formula	system	method	MFA Curie temperature from linear-response J_ij [K]	Weiss constant θ from linear-response J_ij [K]	spin-wave bandwidth (linear response) [meV]
Cu3Au-type MnNi3	transition: Curie	r2SCAN linear response	1801	1801	242